Calculated properties

CO(ads) on freestanding ML-MoS2 (adsorbed without dissociation, 0.72/nm²) was studied in rev-vdW-DF2//r2SCAN+rVV10 (remark: not checked against measurements), where its energy of adsorption, negative when adsorption is favorable equals -0.10 eV. Within r2SCAN+rVV10, the reaction BCl3(g) + H* → BCl2* + HCl(g) (exchange with a surface group; the two bonds swap partners) at a surface Si atom that is rebonded to a step on H-covered Si(001)-2×1 with rebonded SB steps (4.73 nm² cell) (remark: not checked against measurements) is found to have an E_ads before reaction (negative = bound) of -0.29 eV, a reaction energy from separated reactants to separated products of 0.69 eV, a reaction energy from separated reactants to adsorbed products, before desorption of 0.43 eV and an energy cost of desorbing the gaseous product from the surface of 0.26 eV. Within PBE0-D3(BJ)//ωB97X-D3(BJ), the gas-phase dissociative electron attachment e⁻ + CuCl(PMe3) → CuCl⁻ + PMe3 (remark: not checked against measurements) is found to have a thermochemical threshold at 0 K of 0.95 eV. Within harmonic transition-state theory on rev-vdW-DF2, dissociation of adsorbed B2 into 2 adsorbed B atoms on Al/Co-terminated CoAl(110) (remark: this method missed its lab check on barriers; the surface itself rearranges; the saddle has no imaginary mode on a rigid slab) is found to have a log10 of the forward rate coefficient in s⁻¹ at 200 °C of 11.5, a log10 of the forward rate coefficient in s⁻¹ at 300 °C of 11.9 and a log10 of the forward rate coefficient in s⁻¹ at 400 °C of 12.1. Within PBEsol on r2SCAN+rVV10 geometries, Ta-doped rutile TiO2 (4 Ta on Ti sites and 1 Ti vacancy per 16 formula units) (energetically most favorable arrangement found, stress-free (F222), referred to the ideal rutile cell with a ≤ b) (remark: not checked against measurements; the rutile cell can't hold a distortion that may lower it) is found to have a mean Z*aa(Ti) of 5.93 e, a ⟨Z*bb⟩ of Ti of 5.93 e, an average Born effective charge of Ti along the c axis of 7.32 e, a mean Z*aa(Ta) of 7.66 e, a ⟨Z*bb⟩ of Ta of 7.66 e and an average Born effective charge of Ta along the c axis of 7.61 e. Zr2PdSb3 [P-4m2] (r2SCAN structure) was studied in r2SCAN + Boltzmann transport with a constant mean free path (remark: this method missed its lab check; the bands' parts of the mean Hall coefficient nearly cancel, so unequal scattering could change even its sign; so anisotropic that a polycrystal's value can lie far from the mean), where its apparent carrier conc. n_Hall at 295 K (from magnitude of avg. RH) equals 2.11 ×10²² cm⁻³ and its Hall mobility per nm of mean free path at 295 K equals 1.49 cm²/Vs. The etch step NF3(g) → 3 F (each on 1 Ti) + N (on 2 Si and 1 Ti) (NF3 breaking its N-F bond) on bare C54-TiSi2(001) (1.57 nm² cell) was studied in r2SCAN+rVV10 (remark: not checked against measurements; other bonds change too; the surface is metastable, as it has a lower form), where its E(product) − E(separated reactants) equals -13.35 eV. the gas-phase ion-pair formation e⁻ + ZnEt(SH) → Zn(SH)⁻ + C2H5⁺ + e⁻ was studied in PBE0-D3(BJ)//ωB97X-D3(BJ) (remark: not checked against measurements), where its thermochemical threshold at 0 K equals 9.23 eV. Within transition-state theory on HSE06-D3(BJ)//r2SCAN+rVV10, the reaction O-[C3H9Si]* + Hf(NMe2)4 → O-Hf(NMe2)3* + [C3H9Si]NMe2 (Hf(NMe2)4 = tetrakis(dimethylamido)hafnium) at a full inhibitor layer of (diethylamino)trimethylsilane (bound by SiMe3(NEt2) + H* → SiC3H9* + C4H11N; 2.5 per nm²) on amorphous HfO2 with 6.7 OH per nm² (1.19 nm² cell, gas at 10 Pa) (remark: not checked against measurements; an unconfirmed saddle; one patch of a glass that a learned potential made; other bonds change too; with estimated vibrations) is found to have a log10 of the forward rate constant from the adsorbed state (s⁻¹) at 250 °C of -11.5. Within hybrid DFT (HSE06), the complex formed by a N-site vacancy and a Ge atom occupying a Si lattice site in beta-silicon nitride (N site type: 3 × Si at mean 1.73 Å, spin polarization 0 μB at q = +3 and 1 μB at q = +2) (remark: one charge is never the lowest (negative U); such values missed their lab check) is found to have a reorganization energy in charge state +3, from the optimized geometry of charge state +2 of 1.58 eV and a reorganization energy in charge state +2, from the optimized geometry of charge state +3 of 2.30 eV. The reaction Ga(CH3)3* → Ga vacancy + Ga(CH3)3(g) at a top Ga atom (originally bonded to 3 F and 2 O) on F-terminated β-Ga2O3(010) (11.6 F/nm²) (A = 1.37 nm² per surface cell) was studied in RPBE//r2SCAN+rVV10 (remark: not checked against measurements; a state may be metastable; the surface is metastable, as it has a lower form), where its etch product desorption energy equals 1.33 eV. the ionizing electron–GeCl2(NH2) collision in the gas phase that yields the GeCl2 cation, a neutral NH2 fragment and 2 free electrons was studied in r2SCAN-D4//ωB97X-D3(BJ) (remark: not checked against measurements), where its thermochemical threshold at 0 K equals 11.66 eV. A surface Rh atom (bonded to 9 Rh, and to O of the adsorbate; 0.1 Å above the adsorbate-free surface's top heavy atom) beside intact adsorbed SOCl2 on Rh(111) (clean surface) (adsorbed at an areal density of 1.01/nm²) was studied in r2SCAN+rVV10 (remark: at best metastable, as a reacted form is lower), where its lower end of the Rh–Rh bond-length range equals 2.64 Å, its longest Rh–Rh bond length equals 2.74 Å and its d(Rh–O_ads) equals 2.23 Å. Within ωB97M-V/C-PCM//B3LYP-D4, the aqueous reaction CH3C(O)OOH + SiH2(OH)(SnH3) → CH3COOH + SiH2(OH)(OSnH3) (undissociated molecules at 1 mol/L in pure water, no explicit solvent) (remark: checked against only a few measurements) is found to have a Gibbs free energy of reaction at 25 °C of -452.4 kJ/mol. A primary knock-on carbon atom in SiC (silicon carbide) [F-43m] (struck atom bonded to 4 Si, 24.8 eV transferred, single event, 184 atoms per cell, 0 K, initial momentum ~3° off [110] and 33° off the direction to a bonded atom, C lying 3.1 Å downrange at a lateral offset of 0.2 Å) was studied in DFT (r2SCAN) (remark: not checked against measurements), where its trajectory maximum of E_pot − E_pot(perfect crystal) equals 20.95 eV. the aqueous equilibrium [SiO(OH)3]⁻ + C2H6O2 ⇌ [SiO(C2H5O2)(OH)2]⁻ + H2O (ligand, in any protonation state: ethylene glycol) was studied in ωB97M-V/SMD//B3LYP-D4 with 12 explicit outer waters plus a DLPNO-CCSD(T) correction found without them (remark: not checked against measurements, and ωB97M-V/SMD's mean absolute error on binding constants is 1.8 log units), where its log_10 K (25 °C) equals 0.2. An O atom (bonded to 1 In and 3 Ga; to 1 In and 2 Ga without the defect; 3.33 Å from the defect) at an O vacancy holding one H (charge -1; as H on metal; the missing O was bonded to 1 In and 2 Ga; nearest metals Ga at 1.7 Å, In at 1.8 Å, Ga at 2.3 Å, Ga at 3.2 Å and Ga at 3.3 Å) in amorphous phase of In-Ga-Zn-O with 1:4:1 cation stoichiometry was studied in DFT (r2SCAN) (remark: such values missed their lab check; a learned potential made the glass; metals trap two of the electrons, and in HSE06 such forms are almost never as stable as charge +1), where its ¹⁷O quadrupolar coupling constant C_Q equals 2.80 MHz and its ηQ equals 0.82. Tetrakis(dimethylamido)hafnium adsorbed on a full inhibitor layer of methoxytrimethylsilane (bound by SiMe3(OMe) → SiC4H11O* + ½ H2; 2.7 per nm²), less one molecule per cell, on bare W(110) slab (slab cell with a surface area of 1.48 nm²) was studied in rev-vdW-DF2//r2SCAN+rVV10 (remark: not checked against measurements; its electronic state is in doubt), where its E_ads of the molecule (negative = bound) equals -0.96 eV. Within HSE06 ΔSCF on r2SCAN geometries, a Ga atom (with a share of the trapped electrons; neighbours O at 1.86, 1.87 and 1.94 Å; nearest metal In at 2.76 Å; 1.69 Å from the defect) at an O vacancy (charge 0; the missing O was bonded to 2 In and 2 Ga; nearest metals Ga at 1.7 Å, In at 1.8 Å, In at 2.4 Å, Ga at 2.5 Å and In at 3.3 Å) in low-density amorphous structure of InGaZnO4 at 5.53 grams per cubic centimetre (remark: not checked against measurements; a learned potential made the glass) is found to have a Ga 2p core-level binding energy shift relative to the Ga average in the defect-free film of -0.46 eV. an isolated neutral Cl–Hf atom pair (stationary Cl atom bombarded by Hf at the stated lab energy, classical treatment, repulsive wall only, lowest state found) was studied in scalar-relativistic r2SCAN (remark: not checked against measurements), where its nuclear stopping cross section per target atom at a projectile energy of 603 eV equals 691 eV Å², its nuclear stopping cross section per target atom at a projectile energy of 1810 eV equals 1270 eV Å², its nuclear stopping cross section per target atom at a projectile energy of 6035 eV equals 2230 eV Å² and its nuclear stopping cross section per target atom at a projectile energy of 18105 eV equals 3470 eV Å². pyridine adsorbed on α-quartz SiO2(0001) with 9.7 geminal silanols per nm² (adsorbed without dissociation, 0.70/nm²) was studied in ωB97M-V//r2SCAN+rVV10 (remark: the same calculation in r2SCAN+rVV10 missed its lab check), where its energy of adsorption, negative when adsorption is favorable equals -0.62 eV. Within transition-state theory on rev-vdW-DF2//r2SCAN+rVV10, tricarbonyl(cycloheptatriene)molybdenum adsorbed on a full inhibitor layer of 3-hexyne (bound by hexyne → C6H9* + ½ H2; 3.3 per nm²) on bare Mo(110) slab (slab cell with a surface area of 1.54 nm²) (remark: not checked against measurements; with estimated vibrations) is found to have a base-10 logarithm of the rate constant for desorption of the intact molecule in s⁻¹ at 150 °C of 12.3. The ligand transfer F* + SiHCl(CH3)2 → Cl* + SiHF(CH3)2, which hands Cl to a top In atom (originally bonded to 3 O and 3 F) on fluorinated bixbyite In2O3(111), with 3.4 F per nm² (1.78 nm² cell) was studied in transition-state theory on rev-vdW-DF2//r2SCAN+rVV10 (remark: r2SCAN+rVV10 missed its lab check on barriers), where its log10 of the reaction rate per free site (s⁻¹) from the gas at 1 Torr and 150 °C equals -5.5, its log10 of the reaction rate per free site (s⁻¹) from the gas at 1 Torr and 250 °C equals -4.3, its log10 of the reaction rate per free site (s⁻¹) from the gas at 1 Torr and 350 °C equals -3.5, its log10 of the rate constant (s⁻¹) from the adsorbed state at 150 °C equals 2.6, its log10 of the rate constant (s⁻¹) from the adsorbed state at 250 °C equals 4.4 and its log10 of the rate constant (s⁻¹) from the adsorbed state at 350 °C equals 5.6. the gas-phase dissociation Mg(iPr)Cl → Mg(iPr) + Cl was studied in B2GP-PLYP-D3(BJ)//ωB97X-D3(BJ) (remark: not checked against measurements), where its bond dissociation energy at 0 K equals 4.77 eV. the reaction cyclo[CH2CH2CH2CH2CH2CH]* → cyclo[CH2CH2CH2CH2CHCH]* + H* on Al-terminated γ-TiAl(110) was studied in RPBE//rev-vdW-DF2, where its Ea from the adsorbed reactant equals 1.32 eV. Within r2SCAN-D4//ωB97X-D3(BJ), the gas-phase dissociation SiMe(OH) → Si(OH) + CH3 (remark: not checked against measurements) is found to have a bond dissociation energy at 0 K of 2.93 eV. Within optB88-vdW//rev-vdW-DF2, the elementary step SiCl3N(CH3)2* → N(CH3)2* + SiCl3* on the Ru/Si-terminated (110) surface of RuSi in the CsCl structure type (remark: the same calculation in rev-vdW-DF2 missed its lab check; only an estimate, as no saddle converged) is found to have an Ea from the adsorbed reactant of 1.20 eV and a transition-state energy relative to the gas-phase reactant of 0.38 eV. the gas-phase dissociation AlH3(NCMe)⁻ → AlH3⁻ + MeCN (NCMe: acetonitrile) was studied in ωB97M-V//ωB97X-D3(BJ) (remark: not checked against measurements), where its ΔE_diss(0 K) equals 1.09 eV. w-Ga0.75Sc0.25N:Lu with Lu at 8.33% of cation sites (0 GPa, one Ga32Sc12Lu4N48 quasirandom supercell, lowest of the unconstrained ferroelectric switching paths found, 48 formula units) was studied in r2SCAN+rVV10, where its VTS per cation equals 25.12 Å^3, its saddle-point c/a ratio equals 1.562 and its calculated band gap Eg (at the transition state) equals 2.41 eV. an S vacancy with added 2 F near the interface of amorphous SiO2 on monolayer MoS2 (1.5 Å into the monolayer MoS2 from interface 1) was studied in HSE06+D3(BJ) (remark: one site in one model), where its total spin magnetic moment (q = -2) equals 0.00 μ_B. Within PBEsol on r2SCAN geometries, F on O's site (2.1 Å into the monoclinic HfO2(010) from the electrode's outer plane; nearest its centre are F at 0.0 Å, Hf at 2.1 Å and Ti at 2.2 Å) in a stack of TiN(001)/m-HfO2(010)/TiN(001) stack (remark: atoms' shifts narrowly missed their lab check; one small model of the interface; the stack has a lower, rebuilt form; includes a wider rearrangement of the stack; atoms move off their sites) is found to have a defect-induced O 1s core-level binding-energy shift without final-state effects, for an individual atom 2.8 Å from the defect centre of 0.00 eV, an initial-state ΔBE(N 1s) due to the defect (single atom, lower ΔBE of 2 site types 2.9 Å from defect center) of -0.23 eV, a defect-induced N 1s XPS binding energy shift in the initial-state approximation for the one atom of the higher-valued of 2 types located 2.9 Å from the center of the defect of -0.04 eV, an initial-state ΔBE(O 1s) due to the defect (single atom, lower ΔBE of 2 site types 3.0 Å from defect center) of -0.48 eV, a defect-induced O 1s XPS binding energy shift in the initial-state approximation for the one atom of the higher-valued of 2 types located 3.0 Å from the center of the defect of 0.64 eV and a defect-induced N 1s core-level binding-energy shift without final-state effects, for an individual atom 3.0 Å from the defect centre of 0.05 eV. Within rev-vdW-DF2, a 5-layer stack of WSe2 in AbA CaC AcA BaB AbA stacking (stacking written from the bottom layer up, anion sites capitalized) (remark: not checked against measurements) is found to have a VBM energy with the top-side vacuum level set to zero of -5.044 eV and a conduction band edge with respect to the vacuum level above the slab of -4.012 eV.